At the DFT-PBEsol level, diffusion of the interstitial Al along the Σ3 (111)[1-10] symmetric tilt grain boundary in rock-salt TiN (remark: not checked against measurements) shows a segregation energy of the defect from the TiN lattice interior (negative = trapped at the boundary) of -0.17 eV.